We ran PBE0-D3(BJ)//ωB97X-D3(BJ) on the gas-phase dissociative electron attachment e⁻ + HfH(iPr)3 → Hf(iPr)3⁻ + H (remark: not checked against measurements) and found that its thermochemical threshold energy at 0 K is 3.09 eV.

We ran CCSD(T)//ωB97X-D3(BJ) on the gas-phase dissociative ionization e⁻ + CH2(SiMe3)2 → (CH3)3SiCH2Si(CH2)(CH3)2 + H⁺ + 2 e⁻ (parent molecule: bis(trimethylsilyl)methane) (remark: not checked against measurements) and found that its thermochemical threshold energy at 0 K is 17.90 eV.

We ran ωB97M-V//ωB97X-D3(BJ) on the gas-phase dissociative ionization e⁻ + HfCpH → HfCp + H⁺ + 2 e⁻ (remark: not checked against measurements; a ground state's spin is unsure; spin-contaminated; a structure keeps a stray imaginary mode) and found that its thermochemical threshold energy at 0 K is 16.55 eV.

When the gas-phase dissociative ionization e⁻ + InMe(dmae) → InMe + dmae⁺ (rearranged) + 2 e⁻ (dmae: 2-dimethylaminoethoxo) is calculated with PBE0-D3(BJ)//ωB97X-D3(BJ) (remark: not checked against measurements), the thermochemical threshold energy at 0 K is 7.27 eV.

When the gas-phase dissociative ionization e⁻ + IrCl3(NH2) → IrCl2(NH2)⁺ + Cl + 2 e⁻ is calculated with r²SCAN-D4//ωB97X-D3(BJ) (remark: not checked against measurements), the thermochemical threshold energy at 0 K is 10.96 eV.

When the reaction SbClBr₂(g) + e⁻ → SbClBr⁻(g) + Br(g) is calculated with CCSD(T)//ωB97X-D3(BJ) (remark: not checked against measurements; a ground state's spin is unsure), the thermochemical threshold energy at 0 K is 0.83 eV.

When the gas-phase dissociative ionization e⁻ + Nb(NtBu)(NEt2) → Nb(NEt2) + NtBu⁺ (rearranged) + 2 e⁻ is calculated with ωB97M-V//ωB97X-D3(BJ) (remark: not checked against measurements; a ground state's spin is unsure), the thermochemical threshold energy at 0 K is 11.07 eV.

When the ionizing electron–AlCl(NH₂) collision producing AlCl + NH₂⁺ + 2e in the gas phase is calculated with r²SCAN-D4//ωB97X-D3(BJ) (remark: not checked against measurements), the thermochemical threshold energy at 0 K is 13.73 eV.

We ran B2GP-PLYP-D3(BJ)//ωB97X-D3(BJ) on the gas-phase dissociative electron attachment e⁻ + InMe(SMe) → InMe + SMe⁻ (remark: not checked against measurements) and found that its thermochemical threshold energy at 0 K is -0.18 eV.

We ran B2GP-PLYP-D3(BJ)//ωB97X-D3(BJ) on the reaction GaHBr(g) + e⁻ → GaH⁻(g) + Br(g) (remark: not checked against measurements) and found that its thermochemical threshold energy at 0 K is 2.33 eV.

We ran ωB97M-V//ωB97X-D3(BJ) on the Cl⁻ + GeH₂F⁺ ion-pair channel of gas-phase GeH₂FCl under electron impact (remark: not checked against measurements) and found that its thermochemical threshold energy at 0 K is 8.80 eV.

When the gas-phase ion-pair formation e⁻ + nBuNH2 → NH2CH2CH2⁺ (rearranged) + C2H5⁻ + e⁻ (parent molecule: butylamine) is calculated with PBE0-D3(BJ)//ωB97X-D3(BJ) (remark: not checked against measurements), the thermochemical threshold energy at 0 K is 9.26 eV.

We ran ωB97M-V//ωB97X-D3(BJ) on the ionizing electron–Ta(CF₃)F₄ collision producing TaF₄ + CF₃⁺ + 2e in the gas phase (remark: not checked against measurements) and found that its thermochemical threshold energy at 0 K is 11.68 eV.

We ran PBE0-D3(BJ)//ωB97X-D3(BJ) on dissociative ionization of gas-phase RuOF₂ by electron impact to give RuF₂⁺ + O + 2e⁻ (remark: not checked against measurements) and found that its thermochemical threshold energy at 0 K is 14.23 eV.

When dissociative ionization of gas-phase CHBr₂ by electron impact to give CBr₂⁺ + H + 2e⁻ is calculated with ωB97M-V//ωB97X-D3(BJ) (remark: not checked against measurements), the thermochemical threshold energy at 0 K is 12.53 eV.

When the gas-phase dissociative electron attachment e⁻ + AlMe2(vinyl) → AlMe2 + C2H3⁻ is calculated with ωB97M-V//ωB97X-D3(BJ) (remark: not checked against measurements), the thermochemical threshold energy at 0 K is 3.31 eV.

When the appearance of I⁺ from gaseous TiI₄ under electron impact (co-products: TiI₃ + 2 e⁻) is calculated with ωB97M-V//ωB97X-D3(BJ) (remark: not checked against measurements; unsure, as CCSD(T) disagrees; includes a large, rough spin-orbit shift), the thermochemical threshold energy at 0 K is 12.36 eV.

When the ionizing electron–Sb(OH)₃ collision producing Sb(OH)₂ + OH⁺ + 2e in the gas phase is calculated with B2GP-PLYP-D3(BJ)//ωB97X-D3(BJ) (remark: not checked against measurements), the thermochemical threshold energy at 0 K is 16.75 eV.

We ran ωB97M-V//ωB97X-D3(BJ) on the gas-phase dissociative ionization e⁻ + HfCl4(NCMe) → HfCl3(NCMe) + Cl⁺ + 2 e⁻ (NCMe: acetonitrile) (remark: not checked against measurements) and found that its thermochemical threshold energy at 0 K is 17.75 eV.

When the appearance of H⁺ from gaseous MoH₅ under electron impact (co-products: MoH₄ + 2 e⁻) is calculated with PBE0-D3(BJ)//ωB97X-D3(BJ) (remark: not checked against measurements), the thermochemical threshold energy at 0 K is 15.67 eV.

We ran B2GP-PLYP-D3(BJ)//ωB97X-D3(BJ) on the reaction RuH(PF₃)₂(g) + e⁻ → Ru(PF₃)₂⁻(g) + H(g) (remark: not checked against measurements) and found that its thermochemical threshold energy at 0 K is 0.61 eV.

We ran CCSD(T)//ωB97X-D3(BJ) on the gas-phase DEA channel Ni(OH)₂ + e⁻ → Ni(OH) + OH⁻ (remark: not checked against measurements; spin-contaminated) and found that its thermochemical threshold energy at 0 K is 2.44 eV.

We ran CCSD(T)//ωB97X-D3(BJ) on the gas-phase DEA reaction HfCl(NH₂)₃ + e⁻ → Hf(NH₂)₃ + Cl⁻ (remark: not checked against measurements) and found that its thermochemical threshold energy at 0 K is 1.95 eV.

When the appearance of H⁺ from gaseous HfH₂Cl under electron impact (co-products: HfHCl + 2 e⁻) is calculated with CCSD(T)//ωB97X-D3(BJ) (remark: not checked against measurements), the thermochemical threshold energy at 0 K is 16.70 eV.

We ran ωB97M-V//ωB97X-D3(BJ) on the gas-phase dissociative ionization e⁻ + AlMe(iBu) → AlMe + iBu⁺ (rearranged) + 2 e⁻ (remark: not checked against measurements) and found that its thermochemical threshold energy at 0 K is 7.94 eV.

When the reaction SbHBr₂(g) + e⁻ → SbBr₂⁻(g) + H(g) is calculated with r²SCAN-D4//ωB97X-D3(BJ) (remark: not checked against measurements; a ground state's spin is unsure), the thermochemical threshold energy at 0 K is 0.49 eV.

When the gas-phase DEA reaction InFCl + e⁻ → InCl + F⁻ is calculated with B2GP-PLYP-D3(BJ)//ωB97X-D3(BJ) (remark: not checked against measurements), the thermochemical threshold energy at 0 K is -0.76 eV.

We ran r²SCAN-D4//ωB97X-D3(BJ) on the gas-phase dissociative ionization e⁻ + SiMe2I2 → SiMeI2⁺ + CH3 + 2 e⁻ (remark: not checked against measurements) and found that its thermochemical threshold energy at 0 K is 10.47 eV.

We ran B2GP-PLYP-D3(BJ)//ωB97X-D3(BJ) on the S⁻ + IrS⁺ ion-pair channel of gas-phase IrS₂ under electron impact (remark: not checked against measurements) and found that its thermochemical threshold energy at 0 K is 11.05 eV.

We ran ωB97M-V//ωB97X-D3(BJ) on dissociative ionization of gas-phase RuF₃(OH) by electron impact to give RuF₂(OH)⁺ + F + 2e⁻ (remark: not checked against measurements; a ground state's spin is unsure) and found that its thermochemical threshold energy at 0 K is 13.11 eV.

When the gas-phase dissociative ionization e⁻ + Ta(NtBu)(NMe2) → Ta(NMe2) + NtBu⁺ (rearranged) + 2 e⁻ is calculated with ωB97M-V//ωB97X-D3(BJ) (remark: not checked against measurements), the thermochemical threshold energy at 0 K is 11.77 eV.

We ran ωB97M-V//ωB97X-D3(BJ) on the gas-phase dissociative ionization e⁻ + Ni(acac) → Ni⁺ + acac + 2 e⁻ (acac: acetylacetonato) (remark: not checked against measurements) and found that its thermochemical threshold energy at 0 K is 11.55 eV.